Computed values

Compound, Space group, System, Method, Remark, Change in rigid work of separation per H atom relative to the pure crystal [eV], Maximum traction under rigid separation (estimated at the r2SCAN peak-traction opening) [GPa], "Relative shift of the maximum traction from the pure-crystal value, estimated at the opening of maximum traction in r2SCAN [%]"
ruthenium metal, P6₃/mmc, "cleavage through a sheet of interstitial H in the (0001) plane, 5.26 H per nm² or 1 per 3 primitive cells of the plane, neutral cell, cut between atomic planes 2.13 Å apart", PBEsol on rescaled r²SCAN geometries, not checked against measurements, -1.04, 38.1, -9.5